Compound & Space group & System & Theory & Remark & Static dielectric constant \\
\hline
AlCsH$_{6}$NaRb & No. 216 & (001) in-plane biaxial strain of -1% & DFT-r2SCAN & - & 8.1 \\
Ba$_{2}$F$_{2}$Te$_{2}$Zn & No. 115 & strained +2.25% in shear between [001] and [100] & DFT-PBEsol & - & 12.9 \\
Na$_{3}$O$_{4}$Re & No. 121 & - & DFT-r2SCAN & - & 8.0 \\
LuOPZn & No. 166 & - & DFT-PBEsol & doubtful & 18.8 \\
ordered Rb$_{0.8}$K$_{0.2}$H & No. 166 & under biaxial strain of -3% in the (0001) plane, other dimensions fixed & DFT-r2SCAN & - & 6.8 \\
CdN$_{2}$Si & No. 122 & (001) in-plane biaxial strain of +1.2% & DFT-r2SCAN & - & 11.5 \\
Rb2AuAs & Cmcm & on the lattice of Cs2AuAs & DFT-PBEsol & doubtful & 15.3 \\
Ba$_{2}$CdMgSe$_{6}$Zn$_{2}$ & No. 12 & under biaxial strain of +1.6% in the (010) plane, other dimensions fixed & DFT-PBEsol & - & 17.0 \\